HfMo2Ti2S5Se5 (Cm)
functional: BEEF-vdW
remark: doubtful: it includes the strain energy of another functional's geometry
ΔH_mix relative to Hf3Ti2S5Se5 (Cm) and Mo3Ti2S5Se5 (Cm): 65.35 meV per atom